Calculations on cubic GeSiO₄ (#216) (cell parameters taken from SnSiO₄) with B3LYP yield a calculated band gap E_g of 3.9 eV.